DFT results

Crystal & Space group & Case & Method & Remark & Result \\
\hline
Y2Sc3AlN6 & Pm & - & DFT-PBEsol & - & calculated gap between filled and empty levels 0.032 eV \\
tetragonal Cd3SnSe4 (100) & No. 121 & 15.6 Å film & AM05 & doubtful: the gap is so narrow that the bands may be crossed or inverted & calculated smallest direct gap 0.124 eV \\
triclinic BaI4 & No. 2 & - & DFT-PBEsol & - & elastic Debye temperature 98.06 K \\
monoclinic K2CrOF5 & No. 15 & neutral K vacancy (V_K), 36-atom cell, from the pure elements & DFT-r2SCAN & - & formation energy 6.02 eV \\
Ba2NiPtGe6 & Amm2 & - & MACE-MPA-0 (machine-learned potential) & - & volume 21.6 Å³ per atom \\
Heusler TiCo2Al & Fm-3m & W substituting for Al, 1 in 8 & PBEsol+DMFT & - & largest lasting moment of a d shell in the paramagnet 0.478 μB; largest instantaneous moment of a d shell 1.589 μB \\
rhombohedral HgAsP (11-20) & No. 160 & 5.2 Å film & optB88-vdW & doubtful: it includes the strain energy of another functional's geometry & surface energy 0.54 J/m² \\
hexagonal LaPt2Ag3 & No. 191 & - & r2SCAN+D3(BJ)+SOC & - & density of states within about 0.4 eV of the Fermi level 0.337 states/eV per atom \\
Ga3Al4As6Sb & Imm2 & neutral Ga-on-Al antisite (site 1 of 4), 28-atom cell, from the pure elements & N12 & - & formation energy -0.01 eV \\
tetragonal TaMnPt2 (100) & No. 139 & 7.7 Å film & DFT-PBEsol & - & work function 4.66 eV \\
monoclinic ordered Sn0.5Si3.5C & No. 8 & neutral Li interstitial (Li_i), 30-atom cell, from the pure elements & rMS-RPBEl & doubtful: it includes the strain energy of another functional's geometry & formation energy 0.43 eV \\
monoclinic CuAgSb2 & No. 6 & - & HSEsol & - & calculated band gap 0.00 eV \\